{"compound": "hexagonal Zr3Ru3Ge2Si", "space_group": "#189", "method": "PBEsol+DMFT", "largest screened d-shell local moment in the paramagnetic phase [μB]": 0.108, "instantaneous d-shell moment (maximum over sites) [μB]": 1.482, "mass enhancement m*/m": 1.092}
{"compound": "tetragonal NiAu3In", "space_group": "#107", "method": "PBEsol+DMFT", "largest screened d-shell local moment in the paramagnetic phase [μB]": 0.343, "instantaneous d-shell moment (maximum over sites) [μB]": 1.007, "mass enhancement m*/m": 1.788}
{"compound": "trigonal Co8NiIr", "space_group": "#156", "method": "PBEsol+DMFT", "largest screened d-shell local moment in the paramagnetic phase [μB]": 0.821, "instantaneous d-shell moment (maximum over sites) [μB]": 1.618, "mass enhancement m*/m": 2.082}
{"compound": "orthorhombic TiWPt2Al4", "space_group": "#25", "system": "-3% (001) biaxial strain", "method": "PBEsol+DMFT", "largest screened d-shell local moment in the paramagnetic phase [μB]": 0.143, "instantaneous d-shell moment (maximum over sites) [μB]": 1.645, "mass enhancement m*/m": 1.052}
{"compound": "hexagonal Mg4IrNiIn2", "space_group": "#187", "method": "PBEsol+DMFT", "largest screened d-shell local moment in the paramagnetic phase [μB]": 0.056, "instantaneous d-shell moment (maximum over sites) [μB]": 0.913, "mass enhancement m*/m": 1.065}
{"compound": "trigonal Zr3TiAs4", "space_group": "#156", "system": "under an applied pressure of 7.5 GPa", "method": "PBEsol+DMFT", "largest screened d-shell local moment in the paramagnetic phase [μB]": 0.116, "instantaneous d-shell moment (maximum over sites) [μB]": 1.613, "mass enhancement m*/m": 1.063}
{"compound": "Co", "space_group": "Fm-3m", "method": "PBEsol+DMFT", "largest screened d-shell local moment in the paramagnetic phase [μB]": 0.615, "instantaneous d-shell moment (maximum over sites) [μB]": 1.577, "mass enhancement m*/m": 1.984}
{"compound": "orthorhombic MgRh4Al3", "space_group": "#65", "system": "+0.5% (001) biaxial strain", "method": "PBEsol+DMFT", "largest screened d-shell local moment in the paramagnetic phase [μB]": 0.029, "instantaneous d-shell moment (maximum over sites) [μB]": 1.090, "mass enhancement m*/m": 1.075}
{"compound": "IrCo3Ni", "space_group": "Imm2", "system": "-2% biaxial strain in the (010) plane", "method": "PBEsol+DMFT", "largest screened d-shell local moment in the paramagnetic phase [μB]": 0.778, "instantaneous d-shell moment (maximum over sites) [μB]": 1.608, "mass enhancement m*/m": 1.893}
{"compound": "monoclinic Mn2CoS2O4", "space_group": "#8", "system": "-1.6% uniaxial deformation along [010]", "method": "PBEsol+DMFT", "largest screened d-shell local moment in the paramagnetic phase [μB]": 3.025, "instantaneous d-shell moment (maximum over sites) [μB]": 3.241}
{"compound": "cubic RuPtP", "space_group": "#216", "system": "-1% (110) biaxial strain", "method": "PBEsol+DMFT", "largest screened d-shell local moment in the paramagnetic phase [μB]": 0.058, "instantaneous d-shell moment (maximum over sites) [μB]": 1.454, "mass enhancement m*/m": 1.106}
{"compound": "Sc3CoIn", "space_group": "P63/mmc", "system": "-0.8% uniaxial strain along [1-100]", "method": "PBEsol+DMFT", "largest screened d-shell local moment in the paramagnetic phase [μB]": 0.069, "instantaneous d-shell moment (maximum over sites) [μB]": 1.369, "mass enhancement m*/m": 1.024}
{"compound": "V4Nb2MoWS16", "space_group": "Amm2", "method": "PBEsol+DMFT", "largest screened d-shell local moment in the paramagnetic phase [μB]": 0.579, "instantaneous d-shell moment (maximum over sites) [μB]": 1.835, "mass enhancement m*/m": 1.437}
{"compound": "monoclinic CoAgRu6", "space_group": "#10", "method": "PBEsol+DMFT", "largest screened d-shell local moment in the paramagnetic phase [μB]": 0.984, "instantaneous d-shell moment (maximum over sites) [μB]": 1.700, "mass enhancement m*/m": 1.788}
{"compound": "orthorhombic CrNi3Al2", "space_group": "#65", "system": "lattice parameters set to CrRu3Al2 values", "method": "PBEsol+DMFT", "largest screened d-shell local moment in the paramagnetic phase [μB]": 3.881, "instantaneous d-shell moment (maximum over sites) [μB]": 4.046}
{"compound": "orthorhombic Cr2HgN", "space_group": "#59", "method": "PBEsol+DMFT", "largest screened d-shell local moment in the paramagnetic phase [μB]": 3.008, "instantaneous d-shell moment (maximum over sites) [μB]": 3.390}
{"compound": "trigonal V6Pb2O", "space_group": "#164", "system": "lattice parameters set to Ti6Pb2O values", "method": "PBEsol+DMFT", "largest screened d-shell local moment in the paramagnetic phase [μB]": 0.463, "instantaneous d-shell moment (maximum over sites) [μB]": 1.982, "mass enhancement m*/m": 1.633}
{"compound": "C15 CaNi2", "space_group": "#227", "method": "PBEsol+DMFT", "largest screened d-shell local moment in the paramagnetic phase [μB]": 0.112, "instantaneous d-shell moment (maximum over sites) [μB]": 0.943, "mass enhancement m*/m": 1.532}
{"compound": "full-Heusler MnFe2Si", "system": "+1.5% (001) biaxial strain", "method": "PBEsol+DMFT", "largest screened d-shell local moment in the paramagnetic phase [μB]": 2.676, "instantaneous d-shell moment (maximum over sites) [μB]": 3.020}
{"compound": "α-NiMoO4", "space_group": "C2/m", "system": "+1.6% biaxial strain in the (001) plane", "method": "PBEsol+DMFT", "largest screened d-shell local moment in the paramagnetic phase [μB]": 1.851, "instantaneous d-shell moment (maximum over sites) [μB]": 1.899}
{"compound": "orthorhombic Ir2Co3PtAl2", "space_group": "#47", "method": "PBEsol+DMFT", "largest screened d-shell local moment in the paramagnetic phase [μB]": 0.754, "instantaneous d-shell moment (maximum over sites) [μB]": 1.610, "mass enhancement m*/m": 1.809}
{"compound": "hexagonal Ni3Co", "space_group": "#194", "system": "+1.2% (0001) biaxial strain", "method": "PBEsol+DMFT", "largest screened d-shell local moment in the paramagnetic phase [μB]": 1.257, "instantaneous d-shell moment (maximum over sites) [μB]": 1.746, "mass enhancement m*/m": 2.540}
{"compound": "hexagonal Y6CoBiSb", "space_group": "#174", "method": "PBEsol+DMFT", "largest screened d-shell local moment in the paramagnetic phase [μB]": 0.222, "instantaneous d-shell moment (maximum over sites) [μB]": 1.492, "mass enhancement m*/m": 1.068}
{"compound": "monoclinic CrAsS4", "space_group": "#12", "system": "C2/m configuration 2 prior to optimization", "method": "PBEsol+DMFT", "largest screened d-shell local moment in the paramagnetic phase [μB]": 2.844, "instantaneous d-shell moment (maximum over sites) [μB]": 3.135}